tin disulfide, 2D sheet | PBE+D3 | ionization potential 6.81 eV
SnSSe, 2D sheet | DFT (PBE) (remark: doubtful) | ionization potential 6.29 eV
Bi5SbSe9, sheet | r2SCAN+D4 | ionization potential 6.06 eV
titanium disulfide, 2D sheet | DFT-LDA | ionization potential 6.81 eV
SnSiS2Se2, 2D sheet | PBEsol+SOC (remark: doubtful) | ionization potential 5.66 eV
PbSn3O4, 2D sheet | HSE06@PBE (remark: doubtful) | ionization potential 5.31 eV
copper aluminum ditelluride, 2D sheet, uniaxially strained in-plane by +6%, normal to a shortest lattice vector, remaining dimensions unchanged | optB88-vdW | ionization potential 4.59 eV
cadmium oxide, 2D sheet, lattice fixed to that of SnO | HSE06 hybrid DFT | ionization potential 6.11 eV
WSeTe, 2D sheet, in-plane strain: +2.4%, biaxial | r2SCAN meta-GGA | ionization potential 5.10 eV
BiSb3Te6, 2D sheet | HSE06 hybrid DFT | ionization potential 5.23 eV
InGaSe2, sheet, -0.8% uniaxial strain in its plane, at right angles to a shortest lattice vector | DFT-LDA (remark: doubtful) | ionization potential 6.07 eV
arsenic telluride, 2D sheet, in-plane strain: +2.4%, biaxial | HSE06@PBE | ionization potential 5.13 eV